Simulation summary

Br$_{6}$NaRu (P4$_{2}$/m) | r2SCAN+rVV10 | volume: 28.5 A^3/atom
NaAgInCl6 (P312) | r2SCAN+rVV10 | ρλ product along the least favorable axis: 82.0 ×10⁻¹⁶ Ω m² | current spin polarisation P: -100 %
Cu$_{3}$Pd$_{4}$Sb$_{2}$ (C2/m) | r²SCAN | Fermi-level density of states g(E$_{F}$) in the presence of SOC: 0.39 per eV per atom
BiPd$_{8}$Si$_{2}$ (C2/m) | r²SCAN | elastic stiffness constant C$_{11}$: 168 GPa | elastic stiffness constant C$_{12}$: 132 GPa | elastic stiffness constant C$_{13}$: 116 GPa | elastic stiffness constant C$_{22}$: 198 GPa | elastic stiffness constant C$_{23}$: 143 GPa | elastic stiffness constant C$_{33}$: 208 GPa
AuCu$_{2}$F$_{8}$ (P$\bar{1}$) | r2SCAN+U+rVV10 | minimum copper–fluorine bond distance d$_{min}$: 1.88 angstrom | minimum gold–fluorine bond distance d$_{min}$: 1.94 angstrom
C$_{6}$H$_{4}$N$_{4}$O$_{2}$Zn (P2$_{1}$2$_{1}$2$_{1}$) | r2SCAN + SOC | spin splitting of the valence band: 3 meV | CB spin splitting: 0.00 meV
K$_{3}$S$_{4}$Sb (Cmc2$_{1}$) | r2SCAN+rVV10 | computed minimum vertical gap between the valence and conduction bands: 2.67 eV | bandgap calculated with spin–orbit coupling (SOC): 2.66 eV
Y5Ge2Bi2 (Cmce) | r2SCAN+rVV10 | Fermi-level density of states g(E$_{F}$) in the presence of SOC: 0.67 per eV per atom
MFM-300(V(III)) (C$_{16}$H$_{8}$O$_{10}$V$_{2}$) | r2SCAN+rVV10 | vanadium 3d occupation number per atom: 3.1 | centre of gravity of the occupied V 3d states with respect to the top of the valence band: -2.24 eV | hydrogen 1s occupation number per atom: 0.5 | centre of gravity of the occupied H 1s states with respect to the top of the valence band: -6.71 eV | carbon 2p occupation number per atom: 2.4 | centre of gravity of the occupied C 2p states with respect to the top of the valence band: -5.81 eV
Co$_{3}$Li$_{4}$NiO$_{16}$P$_{4}$ (Pm) | r2SCAN+U | oxygen 2p occupation number per atom: 5.1 | centre of gravity of the occupied O 2p states with respect to the top of the valence band: -3.94 eV
HfTaW$_{14}$ (Cmmm) | r²SCAN | Re ε$_{r}$ at 633 nm wavelength: -1.7 | absorptive part ε$_{2}$ of the complex permittivity for 633 nm light: 25
InLa$_{3}$Sn$_{6}$ (Cmmm) | r²SCAN | width of the hyperbolic frequency range: 0.00 eV | average interband ε₂ between 800 and 2500 nm: 44